First-principles data

hybrid DFT (HSE06) run on α-Al2O3 (R-3c), Mg on Al's site next to N on O's site, charge +1, spin 1/2, about C1 symmetry, nucleus: N with 1 O at 1.42 Å, 2 Al at 1.93 to 2.06 Å and 1 Mg at 2.15 Å, part of the defect and with the most spin finished: p-orbital spin population in the atom's PAW sphere = 0.513 electrons